First-principles data

With optB86b-vdW, we obtain for cubic TiAgCu₄ in F-43m, No. 216 a density of states within about 0.4 eV of the Fermi energy of 0.625 states/eV per atom.

Calculations on tetragonal Ag₂CuSbSe₄ in I-42m, No. 121 with PBEsol yield a density of states within about 0.4 eV of the Fermi energy of 0.414 states/eV per atom.